Calculated properties

[DFT-LDA] TiTe in P4/nmm, sheet, 4 layers: work function = 4.02 eV
[r2SCAN+rVV10] CoVGe (100) in No. 62, 11.9 Å slab: work function = 4.09 eV
[HSE] CuIr₄RuW₂ (11-20) in No. 156, 4.1 Å slab: work function = 4.62 eV
[optB88-vdW] Ta₅Te₂, niobium substitutional on tantalum (next to 13 Ta and 1 Te) in a sheet, substitution level 1/20: work function = 3.94 eV
[HSE] SnY₂C (10-10) in No. 194, 6.2 Å slab: work function = 3.47 eV
[HSE] Ti2Ni2Ga in P4/mbm, (100) surface, 10.0 Å film: work function = 3.73 eV
[r²SCAN] SnInSb (11-20) in No. 160, 6.3 Å slab: work function = 4.11 eV
[GGA-PBEsol] RhIrGe₄ (110) in No. 141, 4.2 Å slab: work function = 4.74 eV
[HSE] SnLaO (100) in No. 129, 10.1 Å slab (remark: doubtful): work function = 2.79 eV
[GGA-PBEsol] Sn₂Ir₂Ba (100) in No. 139, 4.4 Å slab: work function = 3.76 eV
[r²SCAN] WSe₂, tantalum substitutional on tungsten in a sheet, substitution level 1/12 (remark: doubtful): work function = 5.46 eV
[GGA-PBEsol] TiVRhGa in F-43m, (110) surface, 6.5 Å film: work function = 4.52 eV
[HSE] Ga₃NiRh₂Hf₃ (10-10) in No. 189, 18.4 Å slab: work function = 4.02 eV
[mBEEF] Y₃Si (010) in No. 62, 13.6 Å slab: work function = 3.06 eV
[HISS] MnFeAl2 in I-4m2, (100) surface, 5.4 Å film (remark: doubtful): work function = 4.32 eV
[r²SCAN] Cu₅Ag (010) in No. 65, 10.9 Å slab: work function = 4.57 eV